amorphous Al<sub>2</sub>O<sub>3</sub> surface with an OH density of 7.2 nm⁻², bis(tert-butylimido)bis(dimethylamido)molybdenum adsorbed on a full inhibitor layer of acetylacetone (enol) (bound by Hacac + OH* → C5H7O2* + H2O; 3.6 per nm²), A = 1.11 nm² per cell | HSE06-D3(BJ)//r²SCAN+rVV10 (remark: not checked against measurements; crowded by its periodic images; one patch of a glass that a learned potential made; the slab has a lower form) | non-dissociative adsorption energy (negative if bound): -0.84 eV
clean (110) facet of W, (cyclopentadienyl)tris(dimethylamido)hafnium adsorbed on a full inhibitor layer of methanesulfonic acid (bound by MeSO3H → CH3SO3* + ½ H2; 6.1 per nm²), less one molecule per cell,, A = 1.48 nm² per cell | optB88-vdW//r²SCAN+rVV10 (remark: not checked against measurements) | non-dissociative adsorption energy (negative if bound): -1.04 eV
clean (110) facet of Mo, trimethylamine adsorbed, A = 1.12 nm² per cell | r²SCAN+rVV10 | non-dissociative adsorption energy (negative if bound): -1.35 eV
Si(100)-(2×1) with two H per dimer, one on each dimer atom, dimethylbis(methylcyclopentadienyl)hafnium adsorbed, A = 1.18 nm² per cell | optB88-vdW//r²SCAN+rVV10 (remark: not checked against measurements; crowded by its periodic images) | non-dissociative adsorption energy (negative if bound): -0.80 eV
amorphous TiO<sub>2</sub> surface with an OH density of 4.1 nm⁻², MoO2Cl2 adsorbed on a full inhibitor layer of butylphosphonic acid (bound by BuPO3H2 + OH* → PC4H10O3* + H2O; 3.4 per nm²), less one molecule per cell,, A = 1.46 nm² per cell | ωB97M-V//r²SCAN+rVV10 (remark: not checked against measurements; one patch of a glass that a learned potential made; the reference layer relaxed to a lower form) | non-dissociative adsorption energy (negative if bound): -0.82 eV
amorphous SiO2 with 4.1 OH per nm², tricarbonyl(trimethylenemethane)ruthenium adsorbed on a full inhibitor layer of (tert-butyl)(dimethylamino)dimethylsilane (bound by SiMe2(tBu)(NMe2) + H* → SiC6H15* + C2H7N; 2.1 per nm²), 1.45 nm² cell | rev-vdW-DF2//r²SCAN+rVV10 (remark: not checked against measurements; one patch of a glass that a learned potential made; the slab has a lower form) | non-dissociative adsorption energy (negative if bound): -0.58 eV
clean (0001) facet of Co, MoO2Cl2 adsorbed on a full inhibitor layer of acetic acid (bound by AcOH → C2H3O2* + ½ H2; 6.8 per nm²), A = 1.47 nm² per cell | rev-vdW-DF2//r²SCAN+rVV10 (remark: not checked against measurements; the adsorbed precursor is ionized, so this holds only at about one per cell) | non-dissociative adsorption energy (negative if bound): -0.60 eV
clean (0001) facet of Ru, HfCl4 adsorbed on a full inhibitor layer of 1-hexyne (bound by BuCCH → C6H9* + ½ H2; 6.3 per nm²), A = 1.57 nm² per cell | rev-vdW-DF2//r²SCAN+rVV10 (remark: not checked against measurements) | non-dissociative adsorption energy (negative if bound): -0.29 eV
AlN(0001), with NH2 on three in four of the top Al atoms and NH3 on the rest, carrying the product of Mo(CO)6 → Mo(CO)5* + CO, H2 adsorbed, A = 1.00 nm² per cell | HSE06-D3(BJ)//r²SCAN+rVV10 (remark: not checked against measurements; the polar slab has an unscreened field) | non-dissociative adsorption energy (negative if bound): -0.09 eV
bare TiN(100), 1-hexyne adsorbed, 1.16 nm² cell | rev-vdW-DF2//r²SCAN+rVV10 (remark: not checked against measurements) | non-dissociative adsorption energy (negative if bound): -0.79 eV
amorphous HfO<sub>2</sub> surface with an OH density of 6.7 nm⁻², butyltrihydroxysilane adsorbed, A = 1.19 nm² per cell | ωB97M-V//r²SCAN+rVV10 (remark: not checked against measurements; one patch of a glass that a learned potential made) | non-dissociative adsorption energy (negative if bound): -1.97 eV
a-Si<sub>3</sub>N<sub>4</sub> surface bearing 4.3 NH<sub>2</sub> groups and 4.3 NH groups per nm², MoO2Cl2 adsorbed on a full inhibitor layer of butyltrihydroxysilane (bound by Si(nBu)(OH)3 + NH2* → SiC4H11O3* + NH3; 3.4 per nm²), less one molecule per cell,, A = 1.16 nm² per cell | HSE06-D3(BJ)//r²SCAN+rVV10 (remark: not checked against measurements; one patch of a glass that a learned potential made; the reference layer relaxed to a lower form; the slab has a lower form) | non-dissociative adsorption energy (negative if bound): -1.38 eV
clean C54-TiSi<sub>2</sub>(001) surface, acetylacetone (enol) adsorbed, A = 1.57 nm² per cell | r²SCAN+rVV10 (remark: not checked against measurements; the slab has a lower form) | non-dissociative adsorption energy (negative if bound): -2.45 eV
clean (111) facet of Pt, bis(cyclopentadienyl)dimethylhafnium adsorbed, A = 1.07 nm² per cell | rev-vdW-DF2//r²SCAN+rVV10 (remark: this method missed its lab check on desorption; a lower, reacted state exists; its electronic state is in doubt) | non-dissociative adsorption energy (negative if bound): -1.64 eV
clean (100) facet of Cu, aniline adsorbed, A = 1.01 nm² per cell | rev-vdW-DF2//r²SCAN+rVV10 (remark: this method missed its lab check on desorption) | non-dissociative adsorption energy (negative if bound): -0.93 eV
hydroxylated monoclinic ZrO2(-111), with 4.5 bridging OH per nm², aniline adsorbed, 1.33 nm² cell | HSE06-D3(BJ)//r²SCAN+rVV10 (remark: not checked against measurements; includes a rearrangement of the surface) | non-dissociative adsorption energy (negative if bound): -1.82 eV
Cu2O(100) with 5.6 bridging OH per nm² (a model of copper's native oxide), MoCl5 adsorbed on a full inhibitor layer of ethanol (bound by EtOH + OH* → C2H5O* + H2O; 5.6 per nm²), less one molecule per cell,, 1.43 nm² cell | rev-vdW-DF2//r²SCAN+rVV10 (remark: not checked against measurements) | non-dissociative adsorption energy (negative if bound): -1.10 eV